Simulation summary

formula  symmetry  case  method  remark  result
neodymium sulfide iodide (NdSI)  Pca21  (010) slab  r²SCAN+rVV10  4f levels left out  ionisation energy 6.49 eV
KAc3GeTe3  R3m  -  r²SCAN+rVV10  -  ρ_calc 6.32 g/cm3; energy above the convex hull of competing phases 45 meV atom⁻¹; cohesive energy per atom 4.56 eV per atom
Mg6O5(O2)  P-3m1  -  r²SCAN  -  cell volume per atom 9.4 Å³/atom
LaPr2AlN4  Ima2  -  r²SCAN+rVV10  4f moments left out  magnetic moment 0.00 Bohr magnetons per atom
Ru2MnSn  Cmcm  -  r²SCAN  -  ρ_calc 10.39 g/cm3; energy above the convex hull of competing phases 51 meV atom⁻¹; cohesive energy per atom 4.94 eV per atom; electronic density of states at the Fermi level N(EF) 0.61 per eV per atom
Ba12BiV7O32  Cm  -  HSE06  -  calculated Eg 4.15 eV
Ta9V2S2  I4/mmm  -  r²SCAN  -  ρ_calc 13.25 g/cm3; cohesive energy per atom 6.99 eV per atom; electronic density of states at the Fermi level N(EF) 0.879 per eV per atom
NaCrSnO4  Pmc21  -  r²SCAN  -  cell volume per atom 11.0 Å³/atom
Hf5O2N5  C2/m  (20-3) slab  r²SCAN  -  E_surf 1.71 J/m2
Lu6FeV5O24  I-4m2  -  r²SCAN+U  -  formation energy from the elements -3.00 eV per atom
CdIn2GeP4  I-4  (121) slab  r²SCAN+rVV10  -  E_surf 0.87 J/m2
Nb13Co11Ge12  Pm  -  r²SCAN  the magnetic order is undecided  site magnetic moment (max.) 0.83 μB; magnetization 0.00 T; magnitude of the spin polarization at the Fermi level 0.00 %
Sc3AsS3  Pm-3m  -  HSE06  -  calculated Eg 0.46 eV
C49 hafnium disilicide  -  -  OFR2  -  magnetic moment 0.00 Bohr magnetons per atom
Mg2AsCl  I-42d  (100) slab  r²SCAN+rVV10  -  E_surf 0.58 J/m2
Cu3ScO6  Cmmm  (021) slab  r²SCAN+U+rVV10  -  E_surf 1.07 J/m2